First-principles data

formula, functional, remark, activation barrier relative to the adsorbed reactant [eV]
the reaction CHCHCC* → C2H2* + C2* on Mo(111), RPBE//rev-vdW-DF2, -, 0.58
CH3C(CH3)OH* dissociation to CH3C(CH2)OH* + H* at the (0001) surface of ruthenium, r2SCAN+rVV10//rev-vdW-DF2, the same calculation in rev-vdW-DF2 missed its lab check, 0.50